Simulation summary

* the gas-phase protolysis SiCl(CH3)3 + HI → SiClI(CH3)2 + CH4: ωB97X-D3(BJ) Si-I distance (new bond in the first product) 2.43 Å, Si-I Mayer bond order (new bond in the first product) 1.13, Hirshfeld charge on the Si in the first product 0.34 e, H-C distance (new bond in the second product) 1.10 Å, H-C Mayer bond order (new bond in the second product) 1.00